First-principles data

Crystal  Case  Method  Remark  Arrhenius activation energy of the surface reaction starting from the adsorbed state at 400 °C [eV]  log10(k/s⁻¹) from the adsorbed state at 400 °C  lg(k$_{rev}$/s⁻¹), T = 400 °C  lg of the reactive collision probability at the surface at 400 °C
a-SiO$_{2}$ with an OH site density of 4.1 sites/nm²  reaction O-H* + WF6 → O-WF5* + HF at a full inhibitor layer of bis(dimethylamino)dimethylsilane (bound by SiMe2(NMe2)2 + H* → SiC4H12N* + C2H7N; 2.1 per nm²), 1.45 nm² cell, gas at 10 Pa  transition-state theory on HSE06-D3(BJ)//r2SCAN+rVV10  not checked against measurements; one patch of a glass that a learned potential made; the slab has a lower form; with estimated vibrations  1.30  0.8  7.5  -12.3